Crystal  Space group  System  Theory  Surface energy [J/m²]
ZnTaO3 (zinc tantalum oxide)  P-31m, no. 162  (10-12)-oriented surface  r2SCAN  0.68
Hf5ZnSb3 (hafnium zinc antimonide)  P6_3/mcm, no. 193  (10-10)-oriented surface  r2SCAN  1.20
Ni-Zn-Al compound NiZnAl4  I4_1/amd, no. 141  (2 1 3)-oriented surface, no spin  r2SCAN  1.41
eta-AuSn4  Ccce, no. 68  (1 3 0)-oriented surface  r2SCAN  0.45
Fe5Ge (iron germanide)  P-3m1, no. 164  (0001)-oriented surface  r2SCAN  1.95
Ag2HgSnTe4  I-42m  (105) surface  r2SCAN+rVV10  0.40
YNiO3  Pnma  (010) surface  r2SCAN  1.52
V-Re compound V3Re  Fm-3m, no. 225  (1 0 0)-oriented surface  r2SCAN  3.54